## BaScIr6Si4 (space group P6/mmm), under an applied pressure of 6 GPa
PET-OMat-S (machine-learned potential) results
cell volume per atom: 16.4 Å³/atom